First-principles data

With r²SCAN, we obtain for KAlF4 [P21/m] an average Bader volume per K atom of 18.8 Å^3, an average Bader volume per Al atom of 3.0 Å^3 and an average Bader volume per F atom of 14.4 Å^3.
With r²SCAN, we obtain for monoclinic Pd2Sn2Sr [P2_1/m] an average Bader volume per Sr atom of 19.6 Å^3, an average Bader volume per Pd atom of 24.1 Å^3 and an average Bader volume per Sn atom of 24.3 Å^3.
Calculations on ZrCuAg2 [Pmm2] with r²SCAN yield an average Bader volume per Zr atom of 15.9 Å^3, an average Bader volume per Cu atom of 15.4 Å^3 and an average Bader volume per Ag atom of 18.8 Å^3.
With r²SCAN+U, we obtain for NaBaNpBr6 [P-31c] an average Bader volume per Na atom of 9.7 Å^3, an average Bader volume per Ba atom of 29.6 Å^3, an average Bader volume per Np atom of 22.2 Å^3 and an average Bader volume per Br atom of 44.9 Å^3.
Calculations on orthorhombic MoRu [Cmmm] with r²SCAN yield an average Bader volume per Mo atom of 13.2 Å^3 and an average Bader volume per Ru atom of 16.0 Å^3.
With r²SCAN+rVV10, we obtain for Ta2CSe2 [R-3m] an average Bader volume per Ta atom of 11.9 Å^3, an average Bader volume per C atom of 12.0 Å^3 and an average Bader volume per Se atom of 25.5 Å^3.
Calculations on NaAl(SO4)2 [C2/m] with r²SCAN yield an average Bader volume per Na atom of 9.1 Å^3, an average Bader volume per Al atom of 3.2 Å^3, an average Bader volume per S atom of 3.4 Å^3 and an average Bader volume per O atom of 14.9 Å^3.
With r²SCAN, we obtain for cubic perovskite BaO3Ru an average Bader volume per Ba atom of 20.4 Å^3, an average Bader volume per Ru atom of 10.5 Å^3 and an average Bader volume per O atom of 11.3 Å^3.